Calculated properties

crystal	case	theory	remark	result
(111)-oriented CoSi2 with a bare surface ending in the atomic planes Si, Co, Si	C atom (bonded to 3 H and Si; one of 3 alike) of intact adsorbed SiMe3(OH), surface coverage 0.91 nm⁻²	r2SCAN+rVV10	-	bond length C-H 1.09 Å; bond length C-Si 1.85 Å; height above the adsorbate-free surface's top heavy atom 3.5 Å
TiN(111), with a full layer of O in the places of the next N, and H on one O in three	C atom (in C5H14AlO; bonded to 3 H and Al; one of 2 alike) of reacted AlMe2(OiPr) (turned into C5H14AlO (with H from the slab, on O)), coverage 1.08 per nm²	r2SCAN+rVV10	an idealized termination; other products may be lower	bond length C-H 1.10 Å; bond length C-Al 1.97 Å; height above the adsorbate-free surface's top heavy atom 2.7 Å